When the gas-phase abstraction Ni(EtCp)2 + F → Ni(cyclo[C(CHCH3)CHCHCHCH])(EtCp) + HF is calculated with ωB97X-D3(BJ), the net atomic charge of Ni in the first product by Hirshfeld partitioning is 0.18 e, the length of the newly formed F–H bond in the second product is 0.93 Å, the MBO(F–H) for the new bond in the second product is 0.97 and the q_Hirshfeld(F) in product 2 is -0.22 e.